First-principles data

Q: What does PBEsol give for a single Ti adatom on Rh(110)?
A: The d_min(adatom–Rh) at the saddle point of the lowest-energy hopping path is 2.27 Å, the vertical distance above the clean surface's outermost atom at the saddle of the minimum-barrier hop is 1.03 Å, the Bader charge at the saddle point of the lowest-barrier hop is 1.20 e and the absolute Hirshfeld spin moment of the adatom at the saddle point of the easiest hop is 0.00 μB.

Q: What does ωB97X-D3(BJ) give for the post-reaction complex of the silylation Ta(CH₃O)₅ + SiH₄ → Ta(CH₃O)₄(SiH₃) + CH₃OH in the gas phase (in the singlet electronic state)?
A: The Ta-O bond length (bond that breaks during the reaction) is 2.36 Å, the tantalum-oxygen bond order from Mayer analysis for the bond that the reaction breaks is 0.30, the H-Si bond length (bond that breaks during the reaction) is 2.58 Å, the hydrogen-silicon bond order from Mayer analysis for the bond that the reaction breaks is 0.03, the Ta-Si bond distance (bond that forms during the reaction) is 2.70 Å and the Mayer bond order of the Ta–Si bond formed in the reaction is 0.87.

Task: estimate the r²SCAN + T-matrix result for a Ge_Mg center in B1 MgO (charge state q = 0) (remark: not checked against measurements).
Answer: lowest resonance frequency in phonon scattering from the phase shifts, including broad resonances 4.4 THz

Task: estimate the transition-state theory with Eckart tunneling on r²SCAN-D4//ωB97X-D3(BJ) result for SiH₃N(CH₃)₂ + In(CH₃)₃ → SiH₂(CH₃)(N(CH₃)₂) + InH(CH₃)₂ (ligand exchange, gas phase) (remark: not checked against measurements).
Answer: log10 of the high-pressure-limit rate constant (cm³ molecule⁻¹ s⁻¹) at 100 °C -27.2, log10 of the high-pressure-limit rate constant (cm³ molecule⁻¹ s⁻¹) at 200 °C -24.9, log10 of the high-pressure-limit rate constant (cm³ molecule⁻¹ s⁻¹) at 300 °C -23.4 and log10 of the high-pressure-limit rate constant (cm³ molecule⁻¹ s⁻¹) at 400 °C -22.3

Q: What does rev-vdW-DF2//r²SCAN+rVV10 give for the reaction S(g) → S(surface) on S-covered (15.3 per nm²) rearranged C54-TiSi₂(001), starting from the bare surface (cell area 1.57 nm²) (remark: not checked against measurements; a rebuilt layer, which a real surface needn't reach)?
A: The ΔEr averaged over coverage from 0 to this value is -4.50 eV.

Q: What does ωB97M-V/C-PCM//B3LYP-D4 give for Si-O bond breaking by H₃PO₄(aq) in SiO₂ modeled as a Si(OH)F₂-OSiH₃ cluster (associative pathway, 4 additional explicit waters, etchant concentration 1 mol/L) (remark: this method missed its lab check; the change with temperature is unreliable)?
A: The log10(k_Eyring/s⁻¹) per bond at 80 °C with 1 mol/L etchant is 3.9 and the log10(k_Eyring/s⁻¹) per bond at 160 °C with 1 mol/L etchant is 3.7.

Task: estimate the HSE06-D3(BJ)//r²SCAN+rVV10 result for the reaction Zr(acac)3* + F* + Sn(acac)2(g) → Zr(acac)4* + SnF(acac)(g) at a top Zr atom (originally bonded to 6 F) on ZrF₄ (amorphous) (cell area 1.39 nm²) (remark: not checked against measurements; a state may be metastable; crowded by its periodic images; one site of one small amorphous model).
Answer: energy change on ligand uptake 0.56 eV

Q: What does rev-vdW-DF2 give for adsorbed SiCl₄ on CoSi(100) (mixed Co/Si termination, 13.7 Si/nm² preadsorbed) (A = 1.17 nm²) (remark: this method missed its lab check on clean surfaces; it binds differently on the clean surface)?
A: The adsorption energy difference from the bare surface (positive if weaker) is 0.19 eV.

Task: estimate the PBEsol result for polar orthorhombic (Pca21) HfO2 with Y on 12.5% of the cation sites and compensating vacancies on 3.12% of the O sites, with the dopants filling adjacent cation planes in turn, normal to the polar phase's c axis (stress-free, Hf28Y4O62 cell, uniform polarization reversal with the polar and spacer layers swapping roles) (remark: not checked against measurements; a more distorted form of the stress-free polar phase is lower).
Answer: switching barrier Eb 33.8 meV per formula unit, energy difference between the reversed and initial states at fixed dopant positions 21.4 meV per formula unit and Ps along c (ΔP/2) 43.2 μC/cm²

Task: estimate the rev-vdW-DF2 + harmonic transition-state theory result for B diffusing outward at the Nb(110) surface (B areal density 1.6 nm⁻², from the energetically preferred site 2.15–4.3 Å below the surface to that in the top 2.15 Å) (remark: not checked against measurements).
Answer: log₁₀[k(200 °C)/s⁻¹] 0.8, log₁₀[k(300 °C)/s⁻¹] 3.0 and log₁₀[k(400 °C)/s⁻¹] 4.5

Task: estimate the r2SCAN result for tetragonal (P42/nmc) HfO2 with Al on 12.5% of the cation sites and Mo on 6.25% of the cation sites (stress-free, one quasi-random Hf26Al4Mo2O64 cell) (remark: the same calculation in r2SCAN+rVV10 missed its lab check; the tetragonal cell is distorted, and is tetragonal only on average).
Answer: one third of the trace of the static dielectric tensor at fixed strain 28.6, smallest principal value of εr^S (static) 18.0, ε2^S (static, ε1^S ≤ ε2^S ≤ ε3^S, principal values) 30.6 and ε_max^S (static, largest principal value) 37.3

Q: What does r2SCAN give for an added fluorine atom in amorphous Ta₇₅Si₂₅ (in one cell, at the highest saddle of the easiest endless path, with nearby atoms Ta 2.14, Ta 2.17, Ta 2.29, Ta 2.31 Å away) (remark: a learned potential made the glass; no mode is imaginary here, as the unstable one also moves the host)?
A: The fluorine vibrational wavenumber in the fixed host (lowest of three modes) is 133 cm-1, the vibrational wavenumber of F in the frozen host (intermediate of three modes) is 337 cm-1 and the highest of the three normal-mode frequencies of fluorine in a rigid host is 404 cm-1.